Computed values

1. Zn2Al (space group P4/nmm), (103) surface, slab: large: BEEF-vdW, on RPBE's structures (remark: relaxed again to a volume 8% larger than its try's) adsorption energy ΔE_Cl calculated with the BEEF-vdW functional -1.27 eV, ΔE_OH* (BEEF-vdW) -0.99 eV, BEEF-vdW adsorption energy difference E_ads(Cl) − E_ads(OH) -0.27 eV
2. intermetallic Cu4Be (001) surface (space group I4/mmm, #139), slab: large: BEEF-vdW, on RPBE's structures adsorption energy ΔE_Cl calculated with the BEEF-vdW functional -1.08 eV, ΔE_OH* (BEEF-vdW) -0.03 eV, BEEF-vdW adsorption energy difference E_ads(Cl) − E_ads(OH) -1.05 eV